First-principles data

crystal & method & remark & nearest W neighbor distance at the minimum-energy binding site [angstrom] & height above the topmost atom of the clean surface at the most stable adsorption site [angstrom] & Bader charge q in the most favorable site [e] & absolute Hirshfeld spin moment of the adatom at its most stable site [μ_B] \\
\hline
single Hf adatom on the W(100) surface & r2SCAN+rVV10 & the slab's magnetism may be an artefact & 2.73 & 1.58 & 0.66 & 0.02 \\